DFT results

At the GFN1-xTB (tight binding) level, In5As2P3 (R3m) shows a G_H of 18.23 GPa, an E_Hill of 49.74 GPa, an elastic tensor component C11 of 89.79 GPa, an elastic tensor component C12 of 49.54 GPa, an elastic tensor component C13 of 43.37 GPa and an elastic tensor component C33 of 97.36 GPa. At the GAM level, AuSbSe2 (R-3m, No. 166) shows a density of states N(E) averaged over approximately E_F ± 0.2 eV of 0.284 states/eV per atom and an average v_F of 5.465 10⁵ m/s. According to GGA-PBEsol, Pb3ZnSn2S6 (C2/m, No. 12) has a S-wave velocity of the polycrystalline material of 1.801 km/s and a Debye temperature derived from elastic moduli of 208.8 K. At the DFT-LDA level, Ca3SnPb2Te6 (C2/m, No. 12) shows a formation energy from the elements of -1.0 eV per atom. According to GGA-PBEsol, Pt5In (P-62m, No. 189) (biaxially strained by +0.8% in the (0001) plane) has an average volume per atom of 16 Å^3/atom. According to r2SCAN+D3(BJ), alpha-platinum(IV) oxide (P6_3mc, No. 186) (biaxially strained by +1% in the (0001) plane) has a lowest optical phonon frequency at Γ (imaginary shown as negative) of 34.72 cm-1, an average lattice thermal conductivity at 300 K of 271.2 W/(m·K), a basal-plane (⊥ c) lattice thermal conductivity at T = 300 K of 404.7 W/(m·K) and a direction-averaged lattice contribution to the thermal conductivity at 300 K with every element isotopically pure of 292.4 W/(m·K). At the GGA-PBEsol level, SrMgPd2Ga (I-4m2, No. 119) shows a bulk modulus B of 73 GPa. According to HSE, GaAl7As8 (P3m1, No. 156) has a theoretical E_g (direct) of 2.092 eV. According to GGA-PBEsol, Y3CoZn2 (P4/mmm) has an elastic tensor component C13 of 56.78 GPa, an elastic tensor component C33 of 103.6 GPa, an elastic tensor component C44 of 38.91 GPa, a maximum spin magnetic moment on a single atom of 0.818 μ_B, a Poisson's ratio (Hill) of 0.297 and a longitudinal sound speed in the polycrystalline material of 4.414 km/s. At the GGA-PBEsol level, Sr2IrPtC2 (Pmmm) shows a density of states N(E) averaged over approximately E_F ± 0.4 eV of 0.408 states/eV per atom and an ω_max(Γ) of the simulation cell of 978.6 cm-1. At the BEEF-vdW level, TiRu2RhAl2 (Cmmm, No. 65) shows a density of states N(E) averaged over approximately E_F ± 0.2 eV of 0.396 states/eV per atom. At the HSEsol level, TiZr2MoN4 (P3m1, No. 156) shows a net magnetization of 0.2 μ_B/atom. According to PET-OMat-S (machine-learned potential), LaAgPt2Al2 (Cccm) has a Debye temperature derived from elastic moduli of 289.5 K. At the r²SCAN level, Al5P3Sb2 (I-4m2, No. 119) shows a hole effective mass (harmonic mean over directions) of 0.283 m_0, a G_H of 42.38 GPa, an E_Hill of 106.8 GPa, an elastic tensor component C11 of 140.2 GPa and an elastic tensor component C12 of 28.80 GPa. At the GGA-PBEsol level, L12 TiPd3 (biaxially strained by -0.75% in the (111) plane) shows a lowest optical phonon frequency at Γ (imaginary shown as negative) of 143.6 cm-1. At the PET-OMat-S (machine-learned potential) level, Ti5Ru (P4/mmm, No. 123) shows a formation energy from the elements of -0.2 eV per atom. According to r²SCAN, Al7PSb6 (I-4m2, No. 119) (remark: without LO-TO splitting) has a highest-frequency Γ mode without LO–TO splitting of 381 cm-1. At the MACE-MPA-0+D3(BJ) (machine-learned potential) level, epsilon-InSe (P-6m2) (+1.5% uniaxial strain along [11-20], other dimensions held) shows a strain energy E_s of 1.352 meV/atom and a tension-positive uniaxial stress of 0.937 GPa. At the optB86b-vdW level, VWCo2Sb2 (P-4m2, No. 115) shows a formation energy from the elements of 0.1 eV per atom. At the GGA-PBEsol level, titania (C2/m, No. 12) (at the lattice parameters of HfO2) shows a lowest optical phonon frequency at Γ (imaginary shown as negative) of -288.2 cm-1. At the PBEsol on HSE06 bands with spin–orbit coupling level, MgZn2Se3 (P3m1) shows a 300 K electron mobility averaged over x, y and z of 548.2 cm²/Vs, a basal-plane electron mobility at 300 K of 560.4 cm²/Vs, an electron mobility parallel to c at 300 K of 523.9 cm²/Vs, a directionally averaged hole mobility at 300 K of 39.89 cm²/Vs, a basal-plane μ_p at 300 K of 50.34 cm²/Vs and a μ_h along c at 300 K of 18.99 cm²/Vs. At the r²SCAN level, InGaAs2 (P3m1, No. 156) shows a formation energy from the elements of -0.4 eV per atom. According to HSE, IrPt2Ni (Pmmm, No. 47) (remark: doubtful) has an average volume per atom of 14 Å^3/atom. According to SCAN, MgZn3O4 (P-43m, No. 215) (remark: doubtful: it includes the strain energy of another functional's geometry) has a formation energy from the elements of -2.0 eV per atom. At the PET-OMat-S (machine-learned potential) level, Mn3Pd2 (P4/mmm) (remark: not the ground state) shows an average volume per atom of 15 Å^3/atom. According to SevenNet-0 (machine-learned potential), Sr3CaLi2 (P4/mmm, No. 123) (remark: without LO-TO splitting) has a highest-frequency Γ mode without LO–TO splitting of 177 cm-1. According to GGA-PBEsol, Be2Zn3S4Se (I-4m2, No. 119) has a static relative permittivity of 9. According to OFR2, Ti2Mo2GeSi (P4mm, No. 99) (remark: doubtful: it includes the strain energy of another functional's geometry) has a formation energy from the elements of -0.5 eV per atom. At the MACE-MPA-0 (machine-learned potential) level, Mn2PtB2 (Cmmm, No. 65) (remark: doubtful: it relaxed to a cell whose proportions differ from the given one's by over 8%) shows an average volume per atom of 10 Å^3/atom. At the r²SCAN level, SrAl2Zn2Ga2 (R-3m, No. 166) shows a crystallographic density D_x of 4.950 g/cm3, a mean nearest-neighbour distance of 2.715 Å, a unit cell dimension a of 4.409 Å, a lattice parameter c of 24.61 Å and an average distance from the Al site to its 10 nearest neighbors of 2.796 Å. According to vdW-DF3-opt1, CdHg3SeS2Te (Cm, No. 8) has an excess enthalpy over a mechanical mixture of R3m CdHg3Se3Te and R3m CdHg3S3Te of 1.922 meV/atom. According to DSH, MgZn2Cd2Te5 (P1) has a theoretical energy band gap of 2.5 eV.